First-principles data

TiHfW2O8 (space group Cmm2) / LDA (remark: doubtful: it includes the strain energy of another functional's geometry) / energy of mixing from WTiO4 and WHfO4 in the P-421m structure 0.921 meV/atom